DFT results

At the r2SCAN+rVV10 level, C45H27EuO6 [P1] shows a magnetic moment per atom of 0.08 μB/atom. At the r²SCAN level, Co7NiP4 [Pm] shows a magnetic moment per atom of 0.00 μB/atom. At the r2SCAN+U+rVV10 level, Tl2Cu2MnBr6 [C2/m] shows a magnetic moment per atom of 0.00 μB/atom. At the r²SCAN level, ScFe2RuC [P4/mmm] shows a magnetic moment per atom of 0.00 μB/atom. At the r²SCAN level, CoPd4Ag [P4/mmm] shows a magnetic moment per atom of 0.00 μB/atom. According to r²SCAN, K2CoPt2S4 [C2/m] has a magnetic moment per atom of 0.00 μB/atom. At the r²SCAN level, LaYAl2 [Amm2] shows a magnetic moment per atom of 0.08 μB/atom. At the r²SCAN level, Sc6PdSi2 [P-62m] shows a magnetic moment per atom of 0.35 μB/atom.